- a-InGaZnO4 model prepared by cooling at 3 K/ps, O atom (bonded to 2 In and 1 Zn; 2.64 Å from the defect) at interstitial H (charge -1; as H on metal; nearest metals Ga at 1.6 Å, Zn at 2.0 Å, Ga at 2.7 Å, Ga at 2.8 Å and Zn at 3.0 Å): r2SCAN (remark: not checked against measurements; a learned potential made the glass; usually not the lowest form at this charge; without the cell's charged background, about 0.2 eV higher per unit of positive charge; with the core hole its sign may differ) O 1s XPS binding energy shift (initial-state approximation) referenced to the mean of all O sites in the defect-free film -0.43 eV, O 1s BE shift (initial state only, same atom, defective minus pristine) 0.04 eV